{"formula": "adsorbate-free InN(11-20)", "case": "reaction GeH4(g) → GeH3* + H* (dissociative adsorption; GeH3 goes to the N atom and H to the In atom) at two bonded surface atoms (bare In and bare N), lateral cell area of 1.40 nm²", "xc": "r²SCAN+rVV10", "Ge–N distance for the bond formed in the reaction, in the product [Å]": 1.84, "H–In distance for the bond formed in the reaction, in the product [Å]": 1.72}